compound & symmetry & case & theory & remark & result & measured \\
\hline
AlO3Sc & C2/m & - & DFT-PBEsol & - & energy of formation -3.34 eV/atom & - \\
Hf4N5Zr & I4/mmm & oxygen at the nitrogen position (O_N) (next to 2 Hf and 4 Zr), with 20% oxygen & LAK & - & density of states within about 0.4 eV of the Fermi level 0.317 states/eV per atom & - \\
periclase (MgO) & - & - & DFT-HSE06 & - & computed band gap 6.15 eV & band gap 8.0 eV (probably optical gap) \\
CuNi2Sn & Cmcm & - & DFT (LDA) & doubtful: it includes the strain energy of another functional's geometry & energy of formation -0.04 eV/atom & - \\
GeMg2O6Ti & R3 & - & DFT-r2SCAN & doubtful: it includes the strain energy of another functional's geometry & energy of mixing from MgGeO3 and MgTiO3 in the R-3 structure 24.55 meV/atom & - \\
As3Cd4Rb & R-3m & silicon at the arsenic position (Si_As) (8-fold site), 1/12 substitution & DFT-PBEsol & - & lattice constant a 4.454 Å; lattice constant c 36.60 Å; mean distance from the doped site to its 8 nearest neighbours 2.788 Å; change in volume per atom -0.901 % & - \\
SiGe2N4 & P21/m & neutral N vacancy (site 4 of 4), 28-atom cell & DFT-PBEsol & - & mean outward shift of the defect site's first shell of neighbours -0.099 Å; largest shift of a host atom 0.113 Å & - \\
Sc2InN3 & C2/m & (100) surface, 13.6 Å film & DFT-PBE & - & electron affinity 3.12 eV & - \\
PdZn & R-3m & neutral zinc-on-palladium antisite defect (Zn_Pd), Pd-rich limit, 32-atom supercell & PET-OMAD-S (machine-learned potential) & - & defect formation energy 1.43 eV & - \\
BrCdNZn (11-20) & R3m & film thickness 5.2 Å & SCAN & doubtful: it includes the strain energy of another functional's geometry & surface energy 0.32 J/m2 & - \\
W3Ge2Si4 & Fmm2 & (100) surface, 9.2 Å film & DFT-PBE & - & work function 4.41 eV & - \\
MoW2 (10-10) & P-3m1 & film thickness 11.5 Å & EAM (force field) & - & surface energy 2.99 J/m2 & - \\
GeIr (010) & Pnma & film thickness 7.1 Å & DFT (LDA) & - & work function 4.97 eV & - \\
PbSO3 & - & sheet & DFT-PBEsol & doubtful & mean electron mass 1.15 m_e & - \\
C2NbSi (10-10) & P6_3mc & film thickness 13.8 Å & r2SCAN+rVV10 & doubtful: it includes the strain energy of another functional's geometry & surface energy 1.64 J/m2 & - \\
BiCuOTe (100) & P4/nmm & film thickness 4.0 Å & DFT-r2SCAN & - & ionization energy 3.72 eV & - \\
Mg4GeSiO8 & P3m1 & neutral Mg vacancy (site 2 of 2), 28-atom cell, from the pure elements & DFT (LDA) & doubtful: it includes the strain energy of another functional's geometry & defect formation energy 10.82 eV & - \\
SnSi2 & P3m1 & (11-20) surface, 6.2 Å film, hydrogen-capped & PW91 & - & ionization energy 4.87 eV & - \\
AlB2-type B2Nb & - & neutral native boron interstitial (B_i), 24-atom simulation cell & SCAN & - & density of states within about 0.4 eV of the Fermi level 0.284 states/eV per atom & - \\
ZrHfO4 & P21/m & (010) surface, 5.2 Å film & HSE06@PBE & - & electron affinity 1.90 eV & - \\
Pb2SeSnTe2 (10-10) & P-3m1 & film thickness 11.8 Å & PET-OMat-S (machine-learned potential) & - & surface energy 0.31 J/m2 & - \\
C2HfNb & P4/mmm & - & DFT-PBE & - & volume 11.9 Å³/atom & - \\
α-Bi2O5Se & - & neutral vacant oxygen site (Vac_O) (site 4 of 6), 32-atom cell, μ_i = μ_i(pure element) & PBE+D3 & doubtful: it includes the strain energy of another functional's geometry & defect formation energy 2.54 eV & - \\
CoNi3Si8 & Cmmm & germanium at the silicon position (Ge_Si) (next to 2 Co, 2 Ni and 6 Si), with 6.25% germanium & AM05 & - & density of states within about 0.4 eV of the Fermi level 0.220 states/eV per atom & - \\